Simulation summary

crystal & symmetry & system & functional & result \\
\hline
Ta2WB2 & P4/mbm & (100) surface, 15.2 Å film & HSE06 & mean density of states in a window of roughly ±0.2 eV centred on E$_F$ 0.286 states/eV per atom \\
RhPt$_3$ intermetallic & R$\bar{3}$m & - & HSE12s & mean density of states in a window of roughly ±0.2 eV centred on E$_F$ 1.123 states/eV per atom; Fermi-surface average of v$_F$ 4.375 10⁵ m/s \\
MgPdGa & - & (10-10) film, about 8 Å thick (on the ordered crystal's own axes), with In for the outermost Ga & MS0 & mean density of states in a window of roughly ±0.2 eV centred on E$_F$ 0.437 states/eV per atom \\
Au$_2$Zn$_2$Al intermetallic & - & slab model of the (010) surface, about 14 Å thick (on the ordered crystal's own axes) & WC & mean density of states in a window of roughly ±0.2 eV centred on E$_F$ 0.355 states/eV per atom \\
HfIrCoIn intermetallic & F$\bar{4}$3m & - & LDA & mean density of states in a window of roughly ±0.2 eV centred on E$_F$ 0.618 states/eV per atom; Fermi-surface average of v$_F$ 3.199 10⁵ m/s; electron spin polarization in an energy window around E$_F$ 0.72 %; maximum atom-resolved spin moment 0.777 Bohr magnetons \\
CoCu3In6 & P3m1 & (11-20) surface, 6.7 Å film & r2SCAN & mean density of states in a window of roughly ±0.2 eV centred on E$_F$ 0.528 states/eV per atom \\
yttrium niobium silicide YNbSi & P4/nmm & (100) face, 9.9 Å film & r2SCAN+D3(BJ) & mean density of states in a window of roughly ±0.2 eV centred on E$_F$ 0.974 states/eV per atom \\
ScAu$_8$Ga$_2$ intermetallic & P$\bar{1}$ & (001) face, 14.8 Å film & r2SCAN & mean density of states in a window of roughly ±0.2 eV centred on E$_F$ 0.323 states/eV per atom \\